formula	system	method	remark	result
amorphous InZnO_x (In/Zn = 5/1)	O atom (neighbours In at 2.08 Å (which has 5 O), In at 2.12 Å (5 O), In at 2.24 Å (6 O), In at 2.27 Å (6 O); 3.43 Å from the defect) at an O vacancy (charge +2; the missing O was bonded to 4 In; nearest metals In at 2.3 Å, In at 2.5 Å, In at 2.6 Å, In at 2.7 Å and Zn at 3.2 Å)	LAK with a full core hole on r2SCAN geometries	such values missed their lab check; a learned potential made the glass	ΔE_onset (O K-edge XAS, relative to the same atom without the defect) -0.45 eV; centre-of-gravity shift of the O K-edge absorption spectrum with respect to the same atom in the defect-free cell 0.50 eV
C on Si's site near the interface of SiO2 on Si3N4	1.8 Å into the amorphous SiO2 from interface 2, at a site bonded to 1 N + 3 O	hybrid DFT (HSE06)	one site in one model; a metastable level; includes a wider rearrangement of the stack; its depth differs with its charge; this method missed its lab check; includes rebonding	1D configuration coordinate offset ΔQ, charge states -1/-2 18.0 amu^½ Å
hydroxylated (101) face of α-cristobalite SiO2 with 4.9 OH nm⁻² present as single silanols	gain peak (mostly the umbrella of CH3 bonded to Al; the lower in wavenumber of 2 such) in the infrared difference spectrum (after less before, reacting groups only, field normal to the surface, 20 cm-1 line width) of the step O-SiMe3* + [AlMe2(OiPr)]2 → O-Al2Me3(OiPr)2* + SiMe4 (earlier: SiMe3(NMe2) binds at O-H and loses NMe2 as HNMe2), A_cell = 1.6 nm²	r2SCAN+rVV10	not checked against measurements; the product may have lower forms	increase in infrared intensity per cell (equivalent single line of the same height) 17 km/mol
F-covered Si(100)-p(2×1) with all dimers doubly occupied (one F per dimer Si)	C atom (in C6H15O3Si; bonded to 3 H and C; one of 3 alike) of reacted Si(OEt)4 (split into C6H15FO3Si (with F from the slab, with no bond to the surface) and C2H5O (on Si)), adsorbed at a surface density of 0.85 × 10¹⁴ per cm²	r2SCAN+rVV10	other products may be lower	r(C-H) 1.09 Å; r(C-C) 1.51 Å; height relative to the topmost heavy atom of the surface before adsorption 2.3 Å